First-principles data

Calculations on substitutional N on the O site in amorphous Ga-Zn-O (Ga:Zn = 1:1) (mean over sites) with HISS (remark: a learned potential made the glass; not checked against measurements, and a related check on crystals missed) yield an incorporation energy of ½N2 into the O vacancy (initial charge 0, final charge -1, Fermi energy at the CBM, negative if exothermic) of -1.03 eV and an incorporation energy of ½N2 into the O vacancy (initial charge +2, final charge -1, Fermi energy at the CBM, negative if exothermic) of -2.95 eV.